{"compound": "the gas-phase ion-pair formation e⁻ + GeH2(AsH3) → GeH2⁻ + AsH3⁺ + e⁻", "method": "ωB97M-V//ωB97X-D3(BJ)", "remark": "not checked against measurements", "thermochemical threshold energy at 0 K [eV]": 9.30}
{"compound": "intermediate IM2 in the Ge-O bond-breaking reaction of HF2⁻(aq) with the GeO2 model cluster Ge(OH)F2-OGe(OH)3", "system": "3 further explicit waters, etchant at 1 mol/L, associative path; at this point: adduct", "method": "ωB97M-V/SMD//B3LYP-D4", "Ge-O Wiberg bond order (bond to the leaving group)": 0.55, "intrinsic atomic orbital charge on the central Ge [e]": 1.82, "intrinsic atomic orbital charge on the leaving O [e]": -0.93}
{"compound": "interstitial H near the SiO2/Si(111) interface", "system": "host a-SiO2, depth from interface 2: 5.3 Å, bonded neighbors: 1 O at q = +1, 1 Si at q = -1", "method": "TASK", "remark": "one site in one model; one charge is only metastable; the same calculation in HSE06 missed its lab check", "transition level above valence band of Si (+1/0) [eV]": 1.17}
{"compound": "α-cristobalite SiO2(101) surface with 4.9 single silanol groups per nm²", "system": "C atom (in C16H41N4Nb; bonded to 2 H, N and C; C-N 1.46 Å, C-C 1.53 Å; one of 5 alike) of reacted Nb(NtBu)(NEt2)3 (turned into C16H41N4Nb (with H2 from the slab, on O)), adsorbate coverage of 0.61 per nm²", "method": "PBEsol ΔSCF on r2SCAN+rVV10 geometries", "remark": "its lab check passed, but had no case like this; other products may be lower", "core-level C 1s binding energy (from the vacuum level of the adsorbate-free surface, calibrated to one measured line) [eV]": 291.53}
{"compound": "gaseous InEt(hmds)", "system": "name: (bis(trimethylsilyl)amido)(ethyl)indium", "method": "PBE0-D3(BJ)//ωB97X-D3(BJ)", "remark": "not checked against measurements", "vertical ionization energy [eV]": 6.64, "adiabatic ionization energy [eV]": 5.56, "vertical electron affinity [eV]": 1.13, "adiabatic electron affinity [eV]": 1.78, "anion vertical detachment energy [eV]": 2.13}
{"compound": "the aqueous cleavage of the Si-C bond of Si(OH)3-CH2SiH3 (a cluster model of SiC or SiCO) by HF2⁻", "system": "2 further explicit waters, etchant at 1 mol/L, associative path", "method": "ωB97M-V/SMD//B3LYP-D4", "remark": "this method missed its lab check", "Gibbs energy barrier at 25 °C (largest rise from the reactants or any minimum reached first) [kJ/mol]": 148.1, "log10 of the Eyring rate per bond in s⁻¹ (25 °C, 1 mol/L of etchant)": -13.1, "log10 of the second-order Eyring rate constant per bond in L mol⁻¹ s⁻¹ (25 °C, dilute limit)": -13.1}
{"compound": "clean (110) surface of NiAl", "system": "C atom (bonded to 2 H, C and S) of intact adsorbed BuSH, adsorbate coverage of 1.08 per nm²", "method": "PBEsol ΔSCF on r2SCAN+rVV10 geometries", "remark": "not checked against measurements", "core-level C 1s binding-energy shift (relative to C bonded to 2 H, C and S in gaseous BuSH, after adding the adsorbate-free surface's work function) [eV]": -1.28}
{"compound": "gaseous Cr(PF3)", "system": "name: (trifluorophosphine)chromium", "method": "ωB97M-V without VV10//ωB97X-D3(BJ)", "remark": "not checked against measurements", "mean static electronic polarizability [Å³]": 16.6}
{"compound": "SiH2(NEt2)2 adsorbed on bare AlN(10-10)", "system": "associative (non-dissociative) adsorption at 0.59 nm⁻²", "method": "r2SCAN+rVV10", "remark": "partly dissociated, with a bond stretched by over 18%", "net Bader charge on the adsorbate [e]": -0.17, "vacuum level shift on adsorption [eV]": -0.74}
{"compound": "Na2Si2O5 (amorphous)", "system": "reaction Na-O + H2O → Na-OH + H-O of one molecule with one Na-O bond, at the bond site of the lowest-energy saddle point identified", "method": "rev-vdW-DF2 on r2SCAN+rVV10 geometries", "remark": "barely checked against measurements; a learned potential made the glass; probably about 0.2 eV too low, to judge by coupled cluster on molecules; the search is unsure in glasses with a metal; not counting bonds whose product is barely a minimum", "activation barrier (from the molecule's lowest state beside the bond) [eV]": 0.56}
{"compound": "a-In–Ga–Zn–O with cation ratio In:Ga:Zn = 5:1:6", "system": "O atom (neighbours Zn at 1.91 Å (which has 4 O), Zn at 1.98 Å (4 O), In at 2.10 Å (4 O); 1.74 Å from the defect) at an O vacancy (charge +2; the missing O was bonded to 2 In and 2 Zn; nearest metals In at 2.2 Å, Zn at 2.2 Å, Zn at 2.2 Å, In at 2.3 Å and Zn at 3.6 Å)", "method": "HSE06 ΔSCF on r2SCAN geometries", "remark": "not checked against measurements; a learned potential made the glass; includes a lasting rearrangement of the glass; without the cell's charged background, about 0.2 eV higher per unit of positive charge", "core-level O 1s binding-energy shift (relative to its element's mean in the defect-free film) [eV]": 0.10}
{"compound": "dissociation of adsorbed Mo(PF3)5 into adsorbed Mo(PF3)4 and PF3 on the Si-terminated Mo3Si(110) surface", "method": "r2SCAN+rVV10//rev-vdW-DF2", "remark": "this method puts whole depositions too far uphill; a ligand is bound by another atom than usual", "reaction energy (each species adsorbed separately) [eV]": -1.74}
{"compound": "inward hopping of H at the Si termination of C54-TiSi2(111)", "system": "axes a < b < c, the most weakly bound atom of an adsorbed layer of 10.3 H atoms/nm² (7 per cell), with the others left on the surface, from its most stable site up to 2.15 Å deep to that 2.15 to 4.3 Å deep", "method": "r2SCAN+rVV10 on rescaled rev-vdW-DF2 geometries", "remark": "not checked against measurements; the clean surface is partly reconstructed; the shallow and deep sites lie at nearly one depth; the layer reconstructs the surface, and other reconstructions may be lower", "overall barrier (without zero-point energy) [eV]": 0.06}
{"compound": "electron-impact cracking of SiF3Br gas to SiF2Br⁺ + F + 2e⁻", "method": "ωB97M-V//ωB97X-D3(BJ)", "remark": "not checked against measurements", "thermochemical threshold energy at 0 K [eV]": 15.13}
{"compound": "Au", "space_group": "Fm-3m", "system": "Rh on Au's site", "method": "PBEsol", "remark": "this method missed its lab check", "change in formation energy at a hydrostatic volume change of -1.5% [meV]": -61, "change in formation energy at a hydrostatic volume change of +1.5% [meV]": 57, "change in formation energy at -2% biaxial strain in the (111) plane [meV]": -54, "change in formation energy at +2% biaxial strain in the (111) plane [meV]": 56, "change in formation energy at -1% strain under uniaxial stress along [100] [meV]": -1, "change in formation energy at +1% strain under uniaxial stress along [100] [meV]": 2}
{"compound": "wurtzite GaN with Mg on 16.7% of the cation sites and Si on 16.7% of the cation sites", "system": "(0001) film at +2% biaxial strain, one quasi-random Ga32Mg8Si8N48 cell", "method": "r²SCAN", "remark": "not checked against measurements", "longitudinal sound speed along c at open circuit [km/s]": 8.13}
{"compound": "N_O in amorphous In-Ga-Zn-O (In:Ga:Zn = 3:2:1)", "system": "O site, first shell in the undefected cell: 2 Ga at 1.98, 2.11 Å + 2 In at 2.12, 2.19 Å", "method": "DD-PBE0", "remark": "a learned potential made the glass; not checked against measurements, and a related check on crystals missed; a single hole may be bound too weakly; one site in one model", "transition level below conduction band (+1/0) [eV]": 1.50, "transition level below conduction band (0/-1) [eV]": 1.39, "transition level above valence band (+1/0) [eV]": 1.76, "transition level above valence band (0/-1) [eV]": 1.87}
{"compound": "orthorhombic RuB2", "method": "RPBE//rev-vdW-DF2", "remark": "not checked against measurements; has imaginary modes", "energy of formation [eV per atom]": -0.29}
{"compound": "substitutional Cu on Al sites at the Al3Sc(111)/TiN(111) interface (N-terminated TiN)", "system": "substitution at the most open Al site, coverage one solute per 0.87 nm², 1 and 4 surface cells matched, relative rotation 0°, TiN strained -3.4% and -3.4%", "method": "r²SCAN", "remark": "not checked against measurements; an idealized interface, with no sites tried inside the TiN", "segregation energy from a substitutional site in bulk Al3Sc (negative if bound) [eV]": 0.08}
{"compound": "the reaction TiBr4(g) + 7/3 [AlI3]2(g) + 7/2 H2(g) → TiAl(s) + 1/6 AlBr3(g) + 7/2 AlBrI2(g) + 7 HI(g)", "method": "ωB97M(2) with measured sublimation enthalpies and rev-vdW-DF2's formation energy of the solid", "remark": "the same calculation in ωB97M-V missed its lab check", "reaction enthalpy at 298 K [eV]": 8.54}
{"compound": "the transition state of the gas-phase ligand exchange Ir(MeCp)(cod) + Al(CH3)3 → Ir(CH3)(cod) + Al(MeCp)(CH3)2", "system": "singlet path; cod: 1,5-cyclooctadiene", "method": "ωB97X-D3(BJ)", "Al-C distance (forming bond) [Å]": 3.06, "Al-C Mayer bond order (forming bond)": 0.10}
{"compound": "step MoCl4* + Zn* → MoCl3* + ZnCl* on Mo(110) with a preadsorbed Zn coverage of 14.3 nm⁻²", "system": "supercell area of 1.12 nm²", "method": "RPBE//rev-vdW-DF2", "remark": "the clean surface's value is doubtful", "energy of the transition state less that on the clean surface, both relative to the gas [eV]": 3.66}
{"compound": "substitutional N at the O site in amorphous InGaZnO4 quenched at 3 K/ps", "system": "O site with d(O–Ga) = 1.87 Å, d(O–Zn) = 2.06 Å, d(O–In) = 2.12 Å in the defect-free cell", "method": "DD-PBE0", "remark": "a learned potential made the glass; not checked against measurements, and a related check on crystals missed; a single hole may be bound too weakly; one site in one model", "transition level below conduction band (+1/0) [eV]": 1.36, "transition level below conduction band (0/-1) [eV]": 1.59, "transition level above valence band (+1/0) [eV]": 2.06, "transition level above valence band (0/-1) [eV]": 1.83}
{"compound": "(2×2)-O/Ru(0001) (0.25 ML, hcp hollow)", "system": "F atom (bonded to Ru of the surface; one of 3 alike) of reacted ClF3 (split into Cl (on Ru) and 3 × F (on Ru)), adsorbate coverage of 0.99 per nm²", "method": "r2SCAN+rVV10", "remark": "other products may be lower", "bond length F-Ru (to the surface) [Å]": 1.92, "height above the adsorbate-free surface's top heavy atom [Å]": 0.7}
{"compound": "the gas-phase reaction CuEt → CuH + C2H4", "method": "transition-state theory on ωB97M(2)//PBE0-D3(BJ)", "remark": "not checked against measurements", "log10 of the high-pressure rate constant in s⁻¹ (200 °C)": -6.1, "log10 of the high-pressure rate constant in s⁻¹ (300 °C)": -2.8, "log10 of the high-pressure rate constant in s⁻¹ (400 °C)": -0.5}
{"compound": "amorphous oxide of In and Zn in the atomic ratio 1:3", "system": "defect-free", "method": "r2SCAN with semicore states", "remark": "such values missed their lab check, which had only other elements; a learned potential made the glass", "mean size of the quadrupole coupling C_Q of ¹¹⁵In (mean over 4 quenched samples) [MHz]": 206, "mean size of the quadrupole coupling C_Q of ¹¹⁵In (lowest of 4 quenched samples) [MHz]": 193, "mean size of the quadrupole coupling C_Q of ¹¹⁵In (highest of 4 quenched samples) [MHz]": 220, "scatter (1σ) of the mean size of the quadrupole coupling C_Q of ¹¹⁵In (over 4 quenched samples) [MHz]": 11}
{"compound": "a-In–Ga–Zn–O with cation ratio In:Ga:Zn = 1:4:1", "system": "interstitial H (charge 0; as H on metal; nearest metals Zn at 2.0 Å, Ga at 2.1 Å, Ga at 2.6 Å, Ga at 2.9 Å and Ga at 3.2 Å)", "method": "HSE06 on r2SCAN geometries", "remark": "not checked against measurements; a learned potential made the glass; this form is never the stable one in HSE06", "standard deviation of the whole ESR pattern from In, Ga and H hyperfine splittings [mT]": 21.3, "standard deviation of the whole ESR pattern from In, Ga and H hyperfine splittings (without the nucleus that adds most) [mT]": 4.3, "participation ratio of the spin (as a share of a cell of about 170 atoms)": 0.022}
{"compound": "monoclinic HfO2", "system": "cobalt in an interstitial position, charge +3, spin 1, about Ci symmetry, nucleus: O with 1 Co at 1.82 Å and 3 Hf at 2.18 to 2.24 Å, 1.82 Å from the atom with the most spin, mean of 2 alike", "method": "r2SCAN on HSE06 geometries", "quadrupole coupling eQVzz/h of ¹⁷O [MHz]": -4.52, "net spin on the atom (in its Voronoi cell) [electrons]": 0.042}
{"compound": "wurtzite Al0.75Sc0.25N with 33.3% Ga on the cation sublattice", "system": "single-domain, fully relaxed Al20Ga16Sc12N48 supercell, one special quasi-random structure", "method": "r²SCAN", "remark": "not checked against measurements", "elastic constant C11 [GPa]": 317, "elastic constant C12 [GPa]": 141, "elastic constant C13 [GPa]": 122, "elastic constant C33 [GPa]": 266, "elastic constant C44 [GPa]": 94}
{"compound": "Si(100)-(2×1), with one Cl on each dimer atom", "system": "surface Si atom (bonded to 3 Si, and to C of the adsorbate; 1.9 Å below the adsorbate-free surface's top heavy atom) beside reacted InMe3 (split into C2H6ClIn (with Cl from the slab, with no bond to the surface) and CH3 (on Si)), coverage 0.85 per nm²", "method": "r2SCAN+rVV10", "remark": "other products may be lower", "shortest bond length Si-Si [Å]": 2.36, "longest bond length Si-Si [Å]": 2.41, "bond length Si-C (to the adsorbate) [Å]": 1.88}
{"compound": "reaction Ru(dmbd)(CO)3(g) + 3 [Al(N(CH3)2)3]2(g) → RuAl6(s) + dmbd(g) + 9 HN(CH3)2(g) + 9 CH3NCH2(g) + 3 CO(g)", "system": "dmbd: 2,3-dimethylbutadiene", "method": "rev-vdW-DF2", "remark": "this method missed its lab check, putting depositions too far uphill", "electronic reaction energy [eV]": 21.48, "reaction free energy with each gas at 1 bar (200 °C) [eV]": 5.81, "reaction free energy with each gas at 1 bar (300 °C) [eV]": 2.82, "reaction free energy with each gas at 1 bar (400 °C) [eV]": -0.16}
{"compound": "metal-insulator-metal stack (amorphous SiO2, W(110) electrodes, O excess of 1.8 atoms/nm²)", "system": "Si atom (bonded to 4 O at 1.59 to 1.66 Å; 3.0 Å into the amorphous SiO2 from the electrode's outer plane) in a stack", "method": "r2SCAN ΔSCF", "remark": "atoms' shifts narrowly missed their lab check; one small model of the interface; the stack has a lower, rebuilt form; the oxide's binding energies are probably too high", "core-level Si 2p binding energy (from the Fermi level, calibrated to one measured line) [eV]": 103.45}